When an In atom (neighbours O at 2.12, 2.12, 2.19 and 2.20 Å; H at 1.81 Å; nearest metal Zn at 3.21 Å; 1.81 Å from the defect) at an O vacancy holding two H (charge 0; as two H on metals; the missing O was bonded to 3 Ga; nearest metals Ga at 1.6 Å, Ga at 2.1 Å, Ga at 2.8 Å, Ga at 2.9 Å and Zn at 3.3 Å) in amorphous InGaZnO4 (cooled at 3 K/ps) is calculated with r2SCAN ΔSCF (remark: not checked against measurements; a learned potential made the glass; includes a lasting rearrangement of the glass), the ΔEB(In 3d) with respect to the pristine-film In average is -0.18 eV.